Simulation summary

PBEsol with a finer k-mesh on r2SCAN+rVV10 geometries gives the Pt(111)/w-Al0.67Sc0.33N(0001)/Pt(111) capacitor in short circuit (8 cation planes thick, ordered alloy with zigzag chains of the rarer cation, fcc Pt strained to fit the film, abrupt single-domain model, with Si in place of all the outermost cations at its top interface, polarized toward the top interface) (remark: the same calculation in HSE06 missed its lab check; an electrode reconstructed) an n-type SBH (polarization away from the interface) of 1.40 eV, an electron barrier height for polarization directed toward the interface of 2.09 eV, a Φp (P pointing away from the interface) of 1.35 eV and a φBp at the interface where P points from the film into the electrode of 0.66 eV.